The reaction [C6H17N2Si]* + Ru(dmpd)2 → dmpd* + [C6H17N2Si]Ru(dmpd)* (Ru(dmpd)2 = bis(2,4-dimethylpentadienyl)ruthenium) at a full inhibitor layer of bis(dimethylamino)dimethylsilane (bound by SiMe2(NMe2)2 → SiC6H17N2* + ½ H2; 1.9 per nm²) on bare Ru(0001) (1.57 nm² cell, gas at 10 Pa) was studied in transition-state theory on r²SCAN+rVV10 (remark: not checked against measurements; from a constrained structure, not a true saddle; with estimated vibrations), where its log10 of the attempt frequency for reaction from the adsorbed state in s⁻¹ at 250 °C equals 12.3 and its log10(k/s⁻¹) from the adsorbed state at 250 °C equals -20.6.
Within rev-vdW-DF2 on r²SCAN+rVV10 geometries, the reaction Si-H + H2O → Si-OH + H2 of one molecule with one Si-H bond in amorphous hydrogenated silicon nitride (SiN:H) with 20 atomic percent hydrogen (simulation cell Si44N62H26) (for a single site chosen for its low-energy transition state, bond length 1.49 Å, the Si under attack bound to 1 H and 3 N and the departing H to 1 Si) (remark: the same calculation in r2SCAN+rVV10 missed its lab check on reaction energies; the glass is a bond-switching model) is found to have a final-state energy relative to the free reactant molecule and pristine glass (by-product in the gas phase, negative if exoergic) of -1.30 eV.
an adlayer of NO on Al/Rh-terminated RhAl(110) (1.01 nm² cell) was studied in optB88-vdW//rev-vdW-DF2 (remark: not checked against measurements; lies above a mixture of thinner and denser layers in rev-vdW-DF2), where its integral adsorption energy per adsorbate at 8.9 nm⁻² (negative if bound) equals -1.46 eV and its integral adsorption energy per adsorbate at 9.9 nm⁻² (negative if bound) equals -1.43 eV.
ClF bound to hydroxylated α-Al2O3(0001), areal density of bridging OH 15.3/nm² (associative (non-dissociative) adsorption at 0.73 nm⁻²) was studied in ωB97M-V//r²SCAN+rVV10 (remark: not checked against measurements), where its ΔE_ads (negative means binding) equals -0.67 eV.
Within rev-vdW-DF2, the ring-opening step cyclo[CH(O)CHCHCHCH]* -> CHCHCHCHCHO* on the Mo(110) surface (remark: this method missed its lab check) is found to have an Ea from the adsorbed reactant of 0.65 eV.
Calcium replacing silicon (Ca(Si)) in zinc-blende GeSi (ordered structure, charge state -2, off-center Ca, free-carrier scattering neglected, defect concentration 1 × 10²⁰ cm⁻³) was studied in HSE06 (partly with r²SCAN force constants) + T-matrix and Boltzmann transport (remark: the same calculation in r2SCAN missed its lab check on dopants that give free carriers; from a small supercell, whose images affect the defect strongly; the real, disordered material conducts heat much less well), where its phonon thermal conductivity at 300 K with the defect's mass mismatch but unchanged force constants equals 128 W m-1 K-1 and its phonon thermal conductivity at 300 K with defect-induced force-constant changes but no mass difference equals 35.4 W m-1 K-1.
Within r2SCAN meta-GGA, an isolated [110] nanowire with a diameter of 0.45 nm, made of Nb (Im-3m) (4 atoms/cell) (remark: this method missed its lab check on elements' work functions; magnetic here, unlike the bulk, perhaps spuriously) is found to have a WF of 3.58 eV.
La2Ni3 (Cmce) (r2SCAN structure, axes a < c < b) was studied in r2SCAN meta-GGA, where its vF (Fermi-surface average) equals 2.83 ×10⁵ m/s.
Within transition-state theory on r²SCAN+rVV10, the reaction SiH3CH3(g) → SiH2CH3* + H* (dissociative adsorption) at neighbouring atoms of two dimers in one row (bare Si and bare Si) on Si(001)-(2×1) with all other surface sites capped by H (A = 2.36 nm² per surface cell) (remark: this method missed its lab check on barriers) is found to have a log10 r (r in s⁻¹ per free site), from the gas phase at 1 Torr and 400 °C of 3.2, a log10 r (r in s⁻¹ per free site), from the gas phase at 1 Torr and 600 °C of 3.0, a log10 r (r in s⁻¹ per free site), from the gas phase at 1 Torr and 800 °C of 2.9, a log10 r (r in s⁻¹ per free site), from the gas phase at 1 Torr and 1000 °C of 2.9, a log₁₀ of the first-order rate constant for reaction from the adsorbed state, in s⁻¹, at 400 °C of 11.7 and a log₁₀ of the first-order rate constant for reaction from the adsorbed state, in s⁻¹, at 600 °C of 11.8.
Within r²SCAN+rVV10, t-HfO2:Sr (P42/nmc) with 6.25% Sr on the cation sublattice and 3.12% charge-compensating V_O on the O sublattice (coherent with the (111) plane of the polar phase at 0% biaxial strain, in its own most stable orientation, one SQS supercell (Hf30Sr2O62)) (remark: the tetragonal cell is distorted, and is tetragonal only on average) is found to have a volume per cation of 33.64 Å3 and an average biaxial film stress σf (compressive negative) of 1.4 GPa.
Within r2SCAN meta-GGA, SiO2 on Ge(001) (interface no. 1) (remark: one small model of the interface; the same calculation in HSE06 missed its lab check) is found to have a VBM difference, Ge minus amorphous SiO2 of 2.72 eV and an E_CBM(a-SiO2) − E_CBM(Ge) of 3.38 eV.
Within r²SCAN+rVV10, a free-standing wurtzite (P6_3mc) GaN(10-10) slab with 6 cation layers (2×1 in-plane cell, uptake of 3 H2O per face per 33 Å²) (remark: not checked against measurements) is found to have a d_1,2 (cation layers numbered from the surface, mean of both surfaces) of 2.764 Å, a d_2,3 (cation layers numbered from the surface, mean of both surfaces) of 2.755 Å and a d_3,4 (cation layers numbered from the surface, mean of both surfaces) of 2.755 Å.
the gas-phase ion-pair formation e⁻ + CoCp(CO)(PH3) → CoCp(CO)⁻ + PH3⁺ + e⁻ was studied in PBE0-D3(BJ)//ωB97X-D3(BJ) (remark: not checked against measurements; the double hybrid and the other functionals disagree), where its thermodynamic energy threshold E_thr at 0 K equals 9.73 eV.
Tetrakis(dimethylamido)hafnium adsorbed on a full inhibitor layer of (dimethylamino)trimethylsilane (bound by SiMe3(NMe2) + H* → SiC3H9* + C2H7N; 0.7 per nm²) on methylated amorphous SiO2 with 2.8 × 10¹⁴ Si-CH3/cm² and 1.4 × 10¹⁴ OH/cm² (SiOCH model) (A = 1.45 nm² per cell) was studied in rev-vdW-DF2//r²SCAN+rVV10 (remark: not checked against measurements; one patch of a glass that a learned potential made; the slab may have a lower form), where its E_ads of the molecule (negative = bound) equals -0.77 eV.
Within RPBE, HCHO on clean C54-TiSi2(001) (associative (non-dissociative) adsorption at 0.64 nm⁻²) (remark: the thin slab distorts; the surface is metastable, as it has a lower form) is found to have a shortest interfacial O-Ti bond, adsorbate O to substrate Ti of 2.23 Å.
Within PBE0-D3(BJ)/SMD//B3LYP-D4, the aqueous reaction CH3C(O)OOH + H16Si10 (SMILES [SiH2]1[SiH]2[SiH2][SiH]3[SiH2][SiH]1[SiH2][SiH]([SiH2]2)[SiH2]3) → CH3COOH + H16OSi10 (SMILES O[SiH]1[SiH]2[SiH2][SiH]3[SiH2][SiH]([SiH2]2)[SiH2][SiH]1[SiH2]3) (purely implicit solvation in pure water, undissociated molecules at 1 M) (remark: checked against only a few measurements) is found to have a Gibbs free energy of reaction at 25 °C of -396.0 kJ/mol.